Calculated properties

Q: What does LAK with a full core hole on r2SCAN geometries give for an O atom (neighbours Zn at 1.96 Å (which has 4 O), Zn at 2.02 Å (4 O), In at 2.26 Å (5 O), In at 2.27 Å (6 O); 2.52 Å from the defect) at an O vacancy (charge +2; the missing O was bonded to 2 In and 1 Zn; nearest metals In at 2.1 Å, Zn at 2.2 Å, In at 2.3 Å, Zn at 2.9 Å and In at 2.9 Å) in non-crystalline In-Zn oxide of metal composition In:Zn = 1:1 (remark: such values missed their lab check; a learned potential made the glass)?
A: The shift in the O K-edge absorption threshold with respect to the same atom without the defect is -0.32 eV and the O K-edge XAS centroid shift vs. the same atom in the defect-free structure is -0.17 eV.

Q: What does r2SCAN with a full core hole give for an O atom (neighbours Ga at 1.89 Å (which has 4 O), In at 2.03 Å (4 O), Zn at 2.09 Å (4 O); 2.01 Å from the defect) at an O vacancy (charge 0; the missing O was bonded to 1 In, 2 Ga and 1 Zn; nearest metals Zn at 1.7 Å, Ga at 1.8 Å, Ga at 1.9 Å, In at 2.5 Å and Zn at 3.7 Å) in amorphous InGaZnO4 of low density (5.24 g/cm³) (remark: such values missed their lab check; a learned potential made the glass)?
A: The shift in the O K-edge absorption threshold with respect to the same atom without the defect is 0.13 eV and the O K-edge XAS centroid shift vs. the same atom in the defect-free structure is -0.18 eV.

Q: What does r2SCAN with a full core hole give for an O atom (of a hydroxyl; neighbours In at 2.18 Å (which has 6 O), In at 2.21 Å (5 O), In at 2.24 Å (6 O); H at 0.988 Å; 0.99 Å from the defect) at interstitial H (charge +1; as a hydroxyl; nearest metals In at 2.5 Å, In at 2.6 Å, In at 2.8 Å, In at 2.9 Å and In at 2.9 Å) in non-crystalline In-Ga oxide of metal composition In:Ga = 3:1 (remark: such values missed their lab check; a learned potential made the glass)?
A: The shift in the O K-edge absorption threshold with respect to the same atom without the defect is 2.12 eV and the O K-edge XAS centroid shift vs. the same atom in the defect-free structure is 1.17 eV.

Task: estimate the LAK with a full core hole on r2SCAN geometries result for an O atom (of a hydroxyl; neighbours In at 2.32 Å (which has 6 O), In at 2.34 Å (6 O), In at 2.36 Å (6 O); H at 0.972 Å; 0.97 Å from the defect) at interstitial H (charge +1; as a hydroxyl; nearest metals In at 2.6 Å, In at 2.6 Å, In at 2.7 Å, In at 3.1 Å and In at 3.3 Å) in amorphous phase of In-Ga-Zn-O with 3:1:2 cation stoichiometry (remark: such values missed their lab check; a learned potential made the glass).
Answer: shift in the O K-edge absorption threshold with respect to the same atom without the defect 2.36 eV and O K-edge XAS centroid shift vs. the same atom in the defect-free structure 0.78 eV